- Tl2Cu2TiTe4 (C222, #21): r2SCAN+rVV10 net moment 0.00 μB per atom
- potassium ditelluride (Immm, #71): r2SCAN+rVV10 density 3.21 g/cm³, energy above competing phases 58 meV/atom, cohesive energy 2.67 eV/atom
- CaTi4N5 (R-3m): isotropic Eliashberg theory in PBEsol superconducting temperature by isotropic Eliashberg theory 7.6 K
- half-Heusler ZrCoAs: r²SCAN energy of formation -0.89 eV per atom
- CaTaO3(OH) (P21, #4): GGA-PBEsol net moment 0.00 μB per atom
- ScHf3Ni2 (Fmm2, #42): r2SCAN, for the best-conducting or the mean polarisation energy of the lowest plasmon for the best-conducting or the mean polarisation 16.10 eV
- TcRhGa2 (Fm-3m, #225): GGA-PBEsol phonon-limited resistivity at 300 K along the best direction 22.47 μΩ cm, ratio of the highest to the lowest resistivity by direction 1.00, phonon-limited resistivity at 77 K by Ziman's formula 4.30 μΩ cm, rise of the phonon-limited resistivity with temperature at 300 K 0.35 % per K, Drude lifetime of the electrons at 300 K 5.7 fs, plasma energy in PBEsol 6.20 eV
- PO2 (Cc, #9): HSE static permittivity 4.9
- AuGaCl4 (Cmcm, #63): r2SCAN+rVV10 volume 26.9 Å³ per atom
- AgLuS2 (I41md, #109): HSE calculated band gap 1.89 eV
- Sr2ScTaO6 (I4/m, #87): r²SCAN electronic permittivity 4.30, lowest optical vibration at Γ -47 cm⁻¹, highest vibration at Γ, with the longitudinal shift 841 cm⁻¹
- Mg2TiNiH4 (P4/mmm, #123), wavelength: 1064, thickness: 10: GGA-PBEsol least plasma energy over polarisations 2.82 eV, reflectance at 1064 nm 72 %, plasmonic quality −ε1/ε2 at 1064 nm 0.56, lightness L* 74, redness a* 6, yellowness b* -4